Computed values

DFT-PBEsol gives Ga2O3 (C2/m, monoclinic) (β-gallia-type structure, axes b < c < a, β = 104°, in compression along [001], other stresses relaxed) (remark: past the first instability in r2SCAN) a compressive true stress σ_true at 12% compressive strain of 29.0 GPa, a compressive true stress σ_true at 14% compressive strain of 35.4 GPa, a compressive true stress σ_true at 16% compressive strain of 42.7 GPa, a compressive true stress σ_true at 18% compressive strain of 51.1 GPa, a compressive true stress σ_true at 20% compressive strain of 61.0 GPa and a compressive true stress σ_true at 22% compressive strain of 72.2 GPa.
DFT (r2SCAN) predicts that AlCo (Pm-3m, cubic) (in compression along [100], other stresses relaxed) (remark: run without spin, though a magnetic state lies lower at the highest stress; past the first instability in r2SCAN) has a compressive true stress σ_true at 20% compressive strain of 116.5 GPa, a compressive true stress σ_true at 22% compressive strain of 125.4 GPa, a compressive true stress σ_true at 24% compressive strain of 140.0 GPa, a compressive true stress σ_true at 26% compressive strain of 158.2 GPa, a compressive true stress σ_true at 28% compressive strain of 177.8 GPa and a compressive true stress σ_true at 30% compressive strain of 206.0 GPa.
DFT (r2SCAN) predicts that InAs (F-43m) (in compression along [100], other stresses relaxed) has a compressive true stress σ_true at 0.8% compressive strain of 0.40 GPa, a compressive true stress σ_true at 2% compressive strain of 0.97 GPa, a compressive true stress σ_true at 4% compressive strain of 1.83 GPa, a compressive true stress σ_true at 6% compressive strain of 2.60 GPa, a compressive true stress σ_true at 8% compressive strain of 3.26 GPa and a compressive true stress σ_true at 10% compressive strain of 3.83 GPa.
DFT (r2SCAN) gives ZrN (Fm-3m, cubic) (in compression along [111], other stresses relaxed) a compressive true stress σ_true at 12% compressive strain of 41.2 GPa, a compressive true stress σ_true at 14% compressive strain of 46.8 GPa, a compressive true stress σ_true at 16% compressive strain of 51.7 GPa, a compressive true stress σ_true at 18% compressive strain of 54.8 GPa, a compressive true stress σ_true at 20% compressive strain of 55.3 GPa and a compressive true stress σ_true at 22% compressive strain of 53.4 GPa.